Within ωB97M-V//r²SCAN+rVV10 with a CCSD(T) cluster correction, the reaction SiH2Cl* + H* → SiH2* + HCl(g) (elimination from an adsorbed fragment; the group's Cl leaves with the other site's H, and its Si atom bonds to that site) at neighbouring atoms of two dimers in one row (Ge-SiH2Cl and Ge-H) on Si(001)-(2×1) with all other surface sites capped by H (A = 2.36 nm² per surface cell) (remark: not checked against measurements) is found to have an energy change of reaction, final state = separated products of 1.91 eV, an E_rxn, adsorbed final state, no desorption of 1.71 eV and an energy of desorption of the gaseous product of 0.20 eV.
Within optB88-vdW//rev-vdW-DF2, the reaction WF* + H* → W* + HF* on W(110) (remark: this method puts whole depositions too far uphill) is found to have a surface reaction energy ΔE, each adsorbate in its own cell of 2.25 eV.
Within optB88-vdW//r²SCAN+rVV10, the reaction Ru(EtCp)* + H2 → RuH* + EtCpH on amorphous SiO2 with 4.1 OH per nm², carrying the product of O-H* + Ru(EtCp)(dmpd) → O-Ru(EtCp)* + Hdmpd (A = 1.45 nm² per cell) (remark: not checked against measurements; one patch of a glass that a learned potential made; the precursor's own reaction is doubtful; the reference surface isn't in its lowest form; the reference surface relaxed to a lower form; the slab has a lower form) is found to have a ΔEr for forming the adsorbed products from the non-interacting reactants of -0.01 eV.
Within r²SCAN+rVV10//rev-vdW-DF2, the reaction MoCl5* + BH2* → MoCl4* + BH2Cl* on Mo(111) (remark: this method puts whole depositions too far uphill) is found to have a surface reaction energy ΔE, each adsorbate in its own cell of 0.62 eV.
The reaction SiH2Cl* → SiH* + HCl(g) (elimination from an adsorbed fragment; the group's Cl leaves with one of its own H atoms) at the two atoms of one dimer (Si-SiH2Cl and Si-H) on otherwise H-covered Si(001)-2×1 (2.36 nm² cell) was studied in RPBE//r²SCAN+rVV10 (remark: not checked against measurements), where its energy change of reaction, final state = separated products equals 2.53 eV, its E_rxn, adsorbed final state, no desorption equals 2.64 eV and its energy of desorption of the gaseous product equals -0.12 eV.
Within RPBE//rev-vdW-DF2, the formation of adsorbed carbon and boron atoms from adsorbed BC on aluminum-terminated Al3Ti(110) (remark: not checked against measurements; the surface itself rearranges) is found to have a surface reaction energy ΔE, each adsorbate in its own cell of 1.75 eV.
Within RPBE//rev-vdW-DF2, the surface reaction CH3OH_ads → CH3_ads + OH_ads over Ir(111) (remark: not checked against measurements) is found to have a surface reaction energy ΔE, each adsorbate in its own cell of 0.11 eV.
Within HSE06-D3(BJ)//r²SCAN+rVV10, the reaction [C2H3O2]* + MoF6 → F* + [C2H3O2]MoF5* at a full inhibitor layer of acetic acid (bound by AcOH + OH* → C2H3O2* + H2O; 5.4 per nm²) on a-Al2O3 (7.2 OH/nm²) (A = 1.11 nm² per cell) (remark: not checked against measurements; one patch of a glass that a learned potential made; other bonds change too; the reference layer relaxed to a lower form; the slab has a lower form) is found to have a ΔEr for forming the adsorbed products from the non-interacting reactants of 1.30 eV.
Within rev-vdW-DF2//r²SCAN+rVV10, the reaction Ru(EtCp)2 → C14H17Ru* + H* (by C-H scission; Ru(EtCp)2 = bis(ethylcyclopentadienyl)ruthenium) at a full inhibitor layer of butanoic acid (bound by nPrCOOH → C4H7O2* + ½ H2; 6.3 per nm²), less one molecule per cell, on bare Ru(0001) slab (A = 1.57 nm² per cell) (remark: not checked against measurements; the inhibitors move aside, over an unknown barrier) is found to have a ΔEr for forming the adsorbed products from the non-interacting reactants of 1.49 eV.
the reaction Rh(hfac)(CO)2* → Rh(CF3C(O)CC(CF3)O)(CO)2* + H* on Rh(211) (hfac: hexafluoroacetylacetonate) was studied in rev-vdW-DF2 (remark: this method puts whole depositions too far uphill), where its surface reaction energy ΔE, each adsorbate in its own cell equals -0.15 eV.
the reaction AlF* + H* → Al* + HF* on Al/Ir-terminated IrAl(110) was studied in r²SCAN+rVV10//rev-vdW-DF2 (remark: this method puts whole depositions too far uphill), where its surface reaction energy ΔE, each adsorbate in its own cell equals 2.84 eV.
the reaction Al(N(CH3)2)2* → Al(N(CH3)2)* + N(CH3)2* on Al-terminated γ-TiAl(110) was studied in optB88-vdW//rev-vdW-DF2 (remark: this method puts whole depositions too far uphill), where its surface reaction energy ΔE, each adsorbate in its own cell equals 0.65 eV.
Within optB88-vdW//r²SCAN+rVV10, the reaction HfCp(NMe2)3 → Hf(C5H5)(NMe2)2* + NMe2* (HfCp(NMe2)3 = (cyclopentadienyl)tris(dimethylamido)hafnium) at a full inhibitor layer of acetic acid (bound by AcOH → C2H3O2* + ½ H2; 6.7 per nm²), less one molecule per cell, on bare Cu(111) slab (A = 1.48 nm² per cell) (remark: not checked against measurements; a product has no bond to the surface, and might desorb; a surface atom is drawn up, over an unknown barrier; the inhibitors move aside, over an unknown barrier) is found to have a ΔEr for forming the adsorbed products from the non-interacting reactants of -0.21 eV.
Within optB88-vdW//rev-vdW-DF2, the reaction SiH2N(C(CH3)(NCH(CH3)2))(CH(CH3)2)* → iPr-amd* + SiH2* on Ni/Si-terminated NiSi(010) (axes b < a < c) (iPr-amd: N,N'-diisopropylacetamidinate) (remark: not checked against measurements) is found to have a surface reaction energy ΔE, each adsorbate in its own cell of -0.57 eV.
Within RPBE//rev-vdW-DF2, the reaction Hf(cyclo[CCHCHCHCH])* → Hf* + cyclo[CCHCHCHCH]* on Si-terminated HfSi(210) (axes b < c < a) (remark: this method puts whole depositions too far uphill) is found to have a surface reaction energy ΔE, each adsorbate in its own cell of 1.25 eV.
the reaction CH3C(CH3)O* → CH3CCH3* + O* on N/Ti-terminated TiN(100) was studied in optB88-vdW//rev-vdW-DF2 (remark: not checked against measurements), where its surface reaction energy ΔE, each adsorbate in its own cell equals 0.44 eV.
Within PBE0-D3(BJ) on r²SCAN+rVV10 geometries, the reaction P=O + NH3 → P(NH2)-OH of one molecule with one P=O bond in phosphosilicate glass with one P to eight Si (modelled as Si32P4O74) (at one 1.45 Å bond picked as typical, with the attacked P bonded to 4 O, and the double bond's O to 1 P) (remark: the same calculation in r2SCAN+rVV10 missed its lab check on reaction energies; the glass is a bond-switching model; other bonds change too) is found to have a ΔEr with respect to the isolated gas molecule and the empty glass host (exothermic if < 0) of 0.53 eV.
The reaction HfCp2Cl2 → HfC10H10Cl* + Cl* (HfCp2Cl2 = dichlorobis(cyclopentadienyl)hafnium) on a-HfO2 (6.7 OH/nm²) (A = 1.19 nm² per cell) was studied in optB88-vdW//r²SCAN+rVV10 (remark: not checked against measurements; one patch of a glass that a learned potential made), where its ΔEr for forming the adsorbed products from the non-interacting reactants equals -1.41 eV.
The etch step *AlF2 + HCl(g) → *AlF2-Cl + H (on 1 N) (HCl splitting its H-Cl bond) on AlN(0001), with three F for every four top Al atoms (surface area of 1.00 nm² per cell) was studied in ωB97M-V//r²SCAN+rVV10 (remark: not checked against measurements; other bonds change too; the polar slab has an unscreened field; the product isn't quite the equation's), where its energy of the product relative to the separated reactants equals -0.69 eV.
The reaction Si-O + NH3 → Si-NH2 + H-O of one molecule with one Si-O bond in amorphous SiOCN containing 11 atomic percent hydrogen (modeled as Si40O40N18C10H14) (on average for 3 bonds taken as representative) was studied in r²SCAN+rVV10 (remark: this method missed its lab check on reaction energies; the glass is a bond-switching model; at some sites the attacked bond doesn't fully break), where its ΔEr with respect to the isolated gas molecule and the empty glass host (exothermic if < 0) equals 1.59 eV.
the reaction RhCl(PF3)2* + Al(CH3)2* → Al(CH3)2Cl* + Rh(PF3)2* on Al/Rh-terminated RhAl(110) was studied in r²SCAN+rVV10//rev-vdW-DF2 (remark: this method puts whole depositions too far uphill), where its surface reaction energy ΔE, each adsorbate in its own cell equals -0.90 eV.